Calculated properties

Crystal; Space group; Case; Method; Remark; Result; measured
MgZnW2O8; P2; -; PBEsol; doubtful; hole effective mass mh* harmonically averaged over directions 2.362 m0; -
Sn5ZnO6; Pmm2; +2% uniaxial strain along [010]; GLLB-SC; -; hole effective mass mh* harmonically averaged over directions 0.869 m0; -
gallium phosphide; -; -; PBEsol; -; "hole effective mass mh* harmonically averaged over directions 0.207 m0; arithmetic mean of the Voigt and Reuss shear moduli 53.23 GPa; polycrystalline Young's modulus (Hill) 132.0 GPa; elastic constant C11 134.5 GPa; elastic constant C12 59.62 GPa"; hole mass 0.6 m_e (weighted average), shear modulus 56.5 GPa, Young's modulus 140 GPa, C11 141.2 GPa (single crystal, 300 K), C12 62.53 GPa (zincblende, single crystal, 300 K, n-type, 1-8e16 cm-3)
AsNbO4; Pna21, No. 33; uniaxial [001] strain of +2.4%, laterally clamped; GLLB-SC; -; hole effective mass mh* harmonically averaged over directions 4.451 m0; -
LaY5Al2O12; Cm, No. 8; +3.38% [001]/[010] shear strain; LDA; doubtful; hole effective mass mh* harmonically averaged over directions 1.910 m0; -
KLiTaNbO6; R3; -; PBEsol; doubtful; hole effective mass mh* harmonically averaged over directions 2.159 m0; -
Ag2LiScCl6; Fm-3m, No. 225; 6 GPa; TASK; -; hole effective mass mh* harmonically averaged over directions 1.194 m0; -
B3 aluminum phosphide; -; +2.25% [110]/[001] shear strain; PW91; -; "hole effective mass mh* harmonically averaged over directions 0.366 m0; E_strained − E_unstrained 2.017 meV/atom; shearing stress (τ) 1.377 GPa"; -
wurtzite magnesium telluride; -; -; PBE; -; "hole effective mass mh* harmonically averaged over directions 0.455 m0; arithmetic mean of the Voigt and Reuss shear moduli 12.05 GPa; polycrystalline Young's modulus (Hill) 32.34 GPa; elastic constant C11 51.34 GPa; elastic constant C12 28.01 GPa"; -
Bi4O3S3; C2; -; r2SCAN+D3(BJ)-ATM; -; hole effective mass mh* harmonically averaged over directions 0.719 m0; -
calcium sulfate; F-43m, No. 216; 1 GPa; SCAN; doubtful: the differences between the cells may be largely numerical noise or rounding; hole effective mass mh* harmonically averaged over directions 3.935 m0; -
Na2LiS3; Amm2, No. 38; under biaxial strain of +2% in the (001) plane; r2SCAN; -; hole effective mass mh* harmonically averaged over directions 0.896 m0; -
CaFCl; P4/nmm, No. 129; under biaxial strain of +1.5% in the (001) plane; PBE; doubtful; hole effective mass mh* harmonically averaged over directions 1.645 m0; -
tungsten(VI) oxide; P-421m, No. 113; +2.4% biaxial strain in (001), no Poisson relaxation; r2SCAN; doubtful; hole effective mass mh* harmonically averaged over directions 1.893 m0; -
ZrPCl; P-4m2, No. 115; 2 GPa; TPSS; doubtful; hole effective mass mh* harmonically averaged over directions 0.760 m0; -
ordered Ge0.1Si0.9; R3m, No. 160; -; r2SCAN; -; hole effective mass mh* harmonically averaged over directions 0.210 m0; -
GeBi2Te4; -; 2D sheet; PBE; -; hole effective mass mh* harmonically averaged over directions 0.580 m0; -
double perovskite Na2LiAlH6; -; -; PBE; -; hole effective mass mh* harmonically averaged over directions 0.634 m0; -
Pb2ZrHfO6; P4/mmm, No. 123; -; PBE; doubtful; hole effective mass mh* harmonically averaged over directions 0.436 m0; -
tantala; Cmmm, No. 65; +4.5% [100] uniaxial strain; PBEsol; -; "hole effective mass mh* harmonically averaged over directions 2.323 m0; E_strained − E_unstrained 21.99 meV/atom; σ (uniaxial, tension positive) 11.59 GPa"; -
Pb3Ti2SnO9; P4mm, No. 99; -; PBEsol; -; hole effective mass mh* harmonically averaged over directions 0.575 m0; -
W2TeO9; Cmmm; +3% shear strain between [100] and [001]; WC; -; hole effective mass mh* harmonically averaged over directions 1.767 m0; -
ordered Hf0.5Ti0.5O2; Pmmm, No. 47; -1.5% [010] uniaxial strain; rSCAN; -; "hole effective mass mh* harmonically averaged over directions 2.032 m0; E_strained − E_unstrained 3.940 meV/atom; σ (uniaxial, tension positive) -6.764 GPa"; -
MgZnHgTe3; Imm2, No. 44; under biaxial strain of -1% in the (001) plane; PBEsol; -; "hole effective mass mh* harmonically averaged over directions 0.178 m0; E_strained − E_unstrained 0.984 meV/atom; average in-plane stress (tensile positive) -0.465 GPa"; -